Calculated properties

* NaCl-type NdTe (100) on an orthorhombic AlGaN2 (010) [wurtzite (10-10)] substrate: r2SCAN+rVV10 with HSE06 band edges (remark: this method failed a lab check: a barrier's change between two metals on one substrate; 4f levels left out) Schottky barrier to the conduction band 1.93 eV, Schottky barrier to the valence band 2.45 eV